Computed values

| formula | space group | system | theory | remark | CBM depth below vacuum [eV] |
|---|---|---|---|---|---|
| Cs2LiIrBr6(11-20) | P-3m1, #164 | 11.2-Å-thick slab | DFT-HSE06 | - | 3.19 |
| LaO3 | Cmcm | (001) surface, 8.3 Å film | DFT-HSE06 | - | 3.22 |
| WMoS3Se | P2/m, #10 | sheet, 1-layer | rVV10 | doubtful | 4.02 |
| Sn2GeSi(001) | P2_1/m, #11 | 20.9-Å-thick slab passivated with hydrogen | PBEsol+D3(BJ) | - | 3.98 |